Simulation summary

magnesium lanthanum rhodium silicide (MgLa2Rh4Si3) [P-4m2, No. 115], neutral point defect La_{i}, 30-atom cell, from the pure elements
functional: DFT (PBEsol)
defect formation enthalpy ΔHf: 3.43 eV

gallium aluminum arsenide (Ga4Al3As7) [R3, No. 146], neutral point defect Al_{i}, 42-atom cell, from the pure elements
functional: AM05
remark: doubtful: it includes the strain energy of another functional's geometry
defect formation enthalpy ΔHf: 2.93 eV

La3P2S [P-3m1, No. 164], neutral point defect V_{P}, 54-atom cell, from the pure elements
functional: r2SCAN meta-GGA
defect formation enthalpy ΔHf: 4.22 eV

NbMo7 [R-3m], neutral B interstitial, 32-atom cell, Nb-rich
functional: r2SCAN meta-GGA
defect formation enthalpy ΔHf: 1.61 eV

BaGeSiZn2 [I4mm, No. 107], neutral point defect Zn_{Si}, 25-atom cell, from the pure elements
functional: DFT (PBEsol)
defect formation enthalpy ΔHf: 0.26 eV

La2PdCuGe2 [P-6m2], neutral Ge vacancy (next to 3 Pd), 24-atom cell, from the pure elements
functional: r2SCAN meta-GGA
remark: doubtful: the cell's symmetry or starting geometry may have kept it from a lower structure
defect formation enthalpy ΔHf: 2.52 eV

As2NaO7Sc [C2, No. 5], neutral point defect V_{As}, 33-atom cell, from the pure elements
functional: DFT-LDA
remark: doubtful: it includes the strain energy of another functional's geometry
defect formation enthalpy ΔHf: 8.31 eV

Y-Pd-Zn compound YPd4Zn8 [C2/m, No. 12], neutral point defect V_{Zn} (site 1 of 4), 26-atom cell, from the pure elements
functional: PET-OMat-S (machine-learned potential)
defect formation enthalpy ΔHf: 0.78 eV

HfS4Se2Zr2 [P-3m1, No. 164], neutral point defect S_{Se}, 36-atom cell, from the pure elements
functional: rev-vdW-DF2
remark: doubtful: it includes the strain energy of another functional's geometry
defect formation enthalpy ΔHf: -0.58 eV

Mn-Pd-Ga compound MnPd2Ga [P4/mmm, No. 123], neutral point defect V_{Mn}, 32-atom cell, from the pure elements
functional: PET-OMat-S (machine-learned potential)
defect formation enthalpy ΔHf: 0.58 eV

thallium aluminum molybdenum oxide (TlAlMo2O8) [P-3m1, No. 164], neutral point defect Ar_{i}, 36-atom cell, from the pure elements
functional: HSE06 hybrid DFT
remark: doubtful: it includes the strain energy of another functional's geometry
defect formation enthalpy ΔHf: 1.24 eV

Nb-Rh compound Nb13Rh3 [Amm2, No. 38], neutral point defect V_{Nb} (site 5 of 7), 32-atom cell, Nb-rich
functional: DFT (PBEsol)
defect formation enthalpy ΔHf: 3.23 eV

Ti-Pd-Bi compound Ti6PdBi [Pm-3, No. 200], neutral point defect V_{Pd}, 32-atom cell, from the pure elements
functional: PET-MAD-S 1.6 (machine-learned potential)
defect formation enthalpy ΔHf: 3.90 eV

Ag2HgSe2 [C2/m], neutral Hg interstitial, 35-atom cell, from the pure elements
functional: r2SCAN meta-GGA
defect formation enthalpy ΔHf: 0.85 eV

Mo3ReS4Se4 [Pmm2, No. 25], neutral point defect Se_{Mo} (site 3 of 3), 24-atom cell, from the pure elements
functional: BEEF-vdW
remark: doubtful: it includes the strain energy of another functional's geometry
defect formation enthalpy ΔHf: 5.76 eV

Ta-Fe-Ni compound TaFe2Ni9 [P4/mmm, No. 123], neutral point defect Ta_{Fe}, 48-atom cell, from the pure elements
functional: DFT (PBEsol)
defect formation enthalpy ΔHf: -1.01 eV